Calculated properties

lithium palladium chloride (Li2PdCl6) (space group #12) | r²SCAN+rVV10 | formation energy -1.31 eV/atom
lanthanum magnesium phosphide (LaMg3P3) (space group #62) | HSE06 | calculated least direct gap 1.06 eV